Computed values

We ran r2SCAN-D4/SMD//B3LYP-D4 on the aqueous cleavage of the Ga-O bond of GaF2(H2O)-OGa(OH)2(H2O) (a cluster model of Ga2O3) by HF2⁻ (3 further explicit waters, etchant at 1 mol/L, a path on which the metal first binds the new group) (remark: this method missed its lab check; the change with temperature is unreliable; the metal has fewer neighbors than in many solids, so may react far more easily than its film; the metal may hold too few waters; ωB97M-V's barriers on metals are below measured ones; forms with a further bridge, which can be much lower, were left out) and found that its base-10 logarithm of the per-bond Eyring rate in s⁻¹ at 80 °C and an etchant concentration of 1 mol L⁻¹ is 8.2.

We ran ωB97M-V/C-PCM//B3LYP-D4 on Hf silicate Si-O scission by F⁻(aq) (cluster model Si(OH)₃-OHf(OH)₃) (3 further explicit waters, etchant at 1 mol/L, associative path) (remark: this method missed its lab check; the change with temperature is unreliable; the metal has fewer neighbors than in many solids, so may react far more easily than its film; the metal may hold too few waters; forms with a further bridge, which can be much lower, were left out) and found that its base-10 logarithm of the per-bond Eyring rate in s⁻¹ at 80 °C and an etchant concentration of 1 mol L⁻¹ is 2.1.

We ran LC-ωPBE-D3(BJ)/SMD//B3LYP-D4 on the aqueous cleavage of the Si-N bond of Si(OSiH3)2(NH2)-NHSiH3 (a cluster model of silicon oxynitride) by HF with H3O⁺ (3 further explicit waters, etchant at 1 mol/L, its parts already together, associative path) (remark: this method missed its lab check; the change with temperature is unreliable; probably overstates the barrier, as another protonated group would leave first; another path, with a much lower barrier, may be taken instead; ωB97M-V's Si-N barriers are far below those from measured etch rates) and found that its log10 of the reaction rate per bond in 1/s from the Eyring equation at 80 °C with the preassociated etchant complex at 1 M is 7.6.

We ran r2SCAN-D4/SMD//B3LYP-D4 on NH₃ attack on a Si(OH)₃-OSi(OH)₃ cluster representing SiO₂ with Si–O bond rupture in aqueous medium (3 further explicit waters, etchant at 1 mol/L, associative path) (remark: this method missed its lab check; the change with temperature is unreliable) and found that its base-10 logarithm of the per-bond Eyring rate in s⁻¹ at 80 °C and an etchant concentration of 1 mol L⁻¹ is -1.7.

We ran ωB97M-V/C-PCM//B3LYP-D4 on rupture of the Si–O bond of Si(OH)₂F-OSi(OH)₃ (a molecular model of SiO₂) on attack by acetic acid in water (3 further explicit waters, etchant at 1 mol/L, associative path) (remark: this method missed its lab check; the change with temperature is unreliable) and found that its base-10 logarithm of the per-bond Eyring rate in s⁻¹ at 80 °C and an etchant concentration of 1 mol L⁻¹ is -0.6.

When the aqueous cleavage of the Si-O bond of Si(OH)-O at a corner of the cube Si8O12, whose other corners bear H (a cluster model of SiO2) by H3PO4 (3 further explicit waters, etchant at 1 mol/L, associative path) is calculated with PBE0-D3(BJ)/SMD//B3LYP-D4 (remark: this method missed its lab check; the change with temperature is unreliable), the base-10 logarithm of the per-bond Eyring rate in s⁻¹ at 80 °C and an etchant concentration of 1 mol L⁻¹ is -0.9 and the base-10 logarithm of the per-bond Eyring rate in s⁻¹ at 160 °C and an etchant concentration of 1 mol L⁻¹ is -0.4.

We ran ωB97M-V/C-PCM//B3LYP-D4 on the aqueous cleavage of the Si-N bond of Si(OH)3-N(SiH3)2 (a cluster model of silicon nitride) by water (helped by HF) (3 further explicit waters, etchant at 1 mol/L, associative path) (remark: this method missed its lab check; the change with temperature is unreliable; ωB97M-V's Si-N barriers are far below those from measured etch rates) and found that its base-10 logarithm of the per-bond Eyring rate in s⁻¹ at 80 °C and an etchant concentration of 1 mol L⁻¹ is -0.8.

We ran LC-ωPBE-D3(BJ)/SMD//B3LYP-D4 on the aqueous cleavage of the Ge-O bond of GeCl2(OH)-OGeH3 (a cluster model of GeO2) by HF (3 further explicit waters, etchant at 1 mol/L, associative path) (remark: this method missed its lab check; the change with temperature is unreliable; the vibrations don't confirm a saddle) and found that its base-10 logarithm of the per-bond Eyring rate in s⁻¹ at 80 °C and an etchant concentration of 1 mol L⁻¹ is 5.1.

When the HF-aided B-O hydrolysis step in the aqueous etching of borosilicate glass (cluster model B(OH)₂-OSi(OH)₃) (3 further explicit waters, etchant at 1 mol/L, associative path) is calculated with ωB97M-V/C-PCM//B3LYP-D4 (remark: this method missed its lab check; the change with temperature is unreliable), the base-10 logarithm of the per-bond Eyring rate in s⁻¹ at 80 °C and an etchant concentration of 1 mol L⁻¹ is 1.5.

When the aqueous cleavage of the Si-O bond of Si(CH=CH2)(OH)2-OSiH3 (a cluster model of a low-k film or a silane's monolayer) by HF2⁻ (3 further explicit waters, etchant at 1 mol/L, associative path) is calculated with r2SCAN-D4/SMD//B3LYP-D4 (remark: this method missed its lab check; the change with temperature is unreliable), the base-10 logarithm of the per-bond Eyring rate in s⁻¹ at 80 °C and an etchant concentration of 1 mol L⁻¹ is 5.0.

When the wet-etch step in which aqueous HF₂⁻ cleaves the SiC or SiCO model cluster Si(OH)₃-CH₂SiH₃ at the Si-C bond (3 further explicit waters, etchant at 1 mol/L, associative path) is calculated with ωB97M-V/C-PCM//B3LYP-D4 (remark: this method missed its lab check; the change with temperature is unreliable), the base-10 logarithm of the per-bond Eyring rate in s⁻¹ at 80 °C and an etchant concentration of 1 mol L⁻¹ is -9.7.

We ran LC-ωPBE-D3(BJ)/SMD//B3LYP-D4 on the aqueous cleavage of the Si-N bond of Si(NH2)3-NHCH3 (a cluster model of SiCN) by water (3 further explicit waters, in pure water, associative path) (remark: this method missed its lab check; the change with temperature is unreliable; ωB97M-V's Si-N barriers are far below those from measured etch rates) and found that its per-bond log10 TST rate (rate in s⁻¹) in water alone at T = 80 °C is 2.6 and its per-bond log10 TST rate (rate in s⁻¹) in water alone at T = 160 °C is 3.0.

When the aqueous cleavage of the Si-O bond of Si(OSiH3)2(OH)-OSiH3 (a cluster model of SiO2) by NH3 (3 further explicit waters, etchant at 1 mol/L, associative path) is calculated with PBE0-D3(BJ)/SMD//B3LYP-D4 (remark: this method missed its lab check; the change with temperature is unreliable), the base-10 logarithm of the per-bond Eyring rate in s⁻¹ at 80 °C and an etchant concentration of 1 mol L⁻¹ is -5.9.

When rupture of the silicon–oxygen bond of the low-k organosilicate model compound Si(CH₃)₂(OH)-OSiH₃ by the combined action of HF and H₃O⁺ in an aqueous medium (3 further explicit waters, etchant at 1 mol/L, its parts already together, direct path with no adduct) is calculated with PBE0-D3(BJ)/SMD//B3LYP-D4 (remark: this method missed its lab check; the change with temperature is unreliable), the log10 of the reaction rate per bond in 1/s from the Eyring equation at 80 °C with the preassociated etchant complex at 1 M is -1.5.

We ran r2SCAN-D4/SMD//B3LYP-D4 on Si–O bond cleavage in Si(OH)₃-OSiH₃ (a cluster model of SiO₂) by HF₂⁻ in aqueous solution (2 further explicit waters, etchant at 1 mol/L, associative path) (remark: this method missed its lab check; the change with temperature is unreliable) and found that its base-10 logarithm of the per-bond Eyring rate in s⁻¹ at 80 °C and an etchant concentration of 1 mol L⁻¹ is 5.4.

When attack by HF₂⁻(aq) on the SiON model cluster Si(NH₂)(OH)₂-OSiH₃ with rupture of the Si–O bond (3 further explicit waters, etchant at 1 mol/L, associative path) is calculated with r2SCAN-D4/SMD//B3LYP-D4 (remark: this method missed its lab check; the change with temperature is unreliable; probably overstates the barrier, as another protonated group would leave first), the base-10 logarithm of the per-bond Eyring rate in s⁻¹ at 80 °C and an etchant concentration of 1 mol L⁻¹ is 4.4.